* amorphous SiO2 with a methylated surface, used as a model of SiOCH, having 2.8 Si-CH3 and 1.4 OH per square nanometer, reaction O-[C3H9Si]* + SiH(NMe2)3 → O-SiH(NMe2)2* + [C3H9Si]NMe2 (SiH(NMe2)3 = tris(dimethylamino)silane) at a full inhibitor layer of (dimethylamino)trimethylsilane (bound by SiMe3(NMe2) + H* → SiC3H9* + C2H7N; 0.7 per nm²), 1.45 nm² cell, gas at 10 Pa: transition-state theory on ωB97M-V//r2SCAN+rVV10 (remark: not checked against measurements; from a constrained structure, not a true saddle; one patch of a glass that a learned potential made; the slab may have a lower form; with estimated vibrations) activation energy for reaction out of the adsorbed state from the Arrhenius equation at 250 °C 1.79 eV, log10(k/s⁻¹) from the adsorbed state at 250 °C -6.1, base-10 logarithm of the reverse rate coefficient in s⁻¹ at 250 °C -1.0, log10 of the fraction of impinging molecules that react at 250 °C -17.4
* pristine (100) surface of TiN, reaction CHO2* + H2 → HCOOH + H* at a full inhibitor layer of HCOOH (bound by HCOOH → CHO2* + ½ H2; 5.6 per nm²), 1.78 nm² cell, gas at 10 Pa: transition-state theory on optB88-vdW//r2SCAN+rVV10 (remark: r2SCAN+rVV10 missed its lab check on layers' densities and losses; a higher saddle may lie on the way) activation energy for reaction out of the adsorbed state from the Arrhenius equation at 250 °C 2.05 eV, log10(k/s⁻¹) from the adsorbed state at 250 °C -9.3, base-10 logarithm of the reverse rate coefficient in s⁻¹ at 250 °C 10.4, log10 of the fraction of impinging molecules that react at 250 °C -25.2
* bare ruthenium(10-10), reaction Hf(NMe2)4 → C8H23HfN4* + H* (by C-H scission; Hf(NMe2)4 = tetrakis(dimethylamido)hafnium) at a full inhibitor layer of aniline (bound by aniline → C6H6N* + ½ H2; 3.3 per nm²), less one molecule per cell,, 0.92 nm² cell, gas at 10 Pa: transition-state theory on rev-vdW-DF2//r2SCAN+rVV10 (remark: not checked against measurements; crowded by its periodic images; its electronic state is in doubt; r2SCAN+rVV10's magnetism here may be an artefact; with estimated vibrations) activation energy for reaction out of the adsorbed state from the Arrhenius equation at 250 °C 0.64 eV, log10(k/s⁻¹) from the adsorbed state at 250 °C 2.2
* chlorinated monoclinic HfO2(-111), with 2.3 terminal Cl and 6.9 bridging Cl per nm², reaction Cl* + MoO2Cl2 → MoO2Cl3* (bound by one of its O in the place of that Cl), 1.31 nm² cell, gas at 10 Pa: transition-state theory on optB88-vdW//r2SCAN+rVV10 (remark: r2SCAN+rVV10 missed its lab check on sticking probabilities; includes the strain of a crowded layer) activation energy for reaction out of the adsorbed state from the Arrhenius equation at 250 °C 0.66 eV, log10(k/s⁻¹) from the adsorbed state at 250 °C 5.1, base-10 logarithm of the reverse rate coefficient in s⁻¹ at 250 °C 6.0, log10(forward TOF / s⁻¹) at 250 °C, without the back reaction -3.3